Calculated properties

Co1 Si2 Ta2 (C2/m) / r2SCAN / calculated energy band gap 0.00 eV
Fe2Co3Ga (C2/m) / HSE06 / calculated energy band gap 0.00 eV
Al8 Co2 Fe1 (Immm), (0 0 1)-oriented surface, film thickness 15.9 Å / PBEsol (remark: not the ground state) / calculated energy band gap 0.00 eV
Fr1 H1 Po1 (Amm2), (0 1 0)-oriented surface, film thickness 9.4 Å / PBEsol / calculated energy band gap 0.00 eV